DFT results

Crystal; Space group; System; Theory; Remark; Surface energy [J/m2]; experiment
K3SiTe3(010) slab; C2/m; -; r²SCAN+rVV10; may be polar; 0.48; -
Ba10Ge7O3(10-10) slab; P-6m2; -; DFT-r2SCAN; -; 0.43; -
V5Si3N(21-32) slab; P63/mcm; -; DFT-r2SCAN; -; 2.49; -
Ba2Ga3Sn(0001) slab; P3m1; -; DFT-r2SCAN; -; 0.85; -
α-TiO; C2/m; (010) surface; DFT-r2SCAN; -; 1.37; -
Pt3S2(02-21) slab; R32; -; DFT-r2SCAN; perhaps lowered by a distortion; 0.24; -
ordered Hf1.5Zr0.5N(101) slab; Pm; -; DFT-r2SCAN; -; 2.33; -
Ag2BeGeSe4(103) slab; I-4; -; DFT-r2SCAN; -; 0.44; -
ordered Mg0.5Cd0.5SnAs2(114) slab; I-4; -; r²SCAN+rVV10; -; 0.83; -
InO(101) slab; I4/mmm; -; DFT-r2SCAN; -; 0.68; -
rutile-type SiO2(110) slab; -; -; DFT-r2SCAN; -; 1.43; SiO2 (phase not stated): mean surface energy 0.3 J/m²
Ag6Zn7(20-25) slab; R-3m; -; DFT-r2SCAN; -; 1.09; -